Simulation summary

## ZnPd$_{3}$Ba$_{2}$Sb$_{4}$ [P$\bar{4}$m2]
r²SCAN+rVV10 results
reflectance (450 nm): 41 %
reflectance (550 nm): 34 %
reflectance (633 nm): 39 %
reflectance (650 nm): 40 %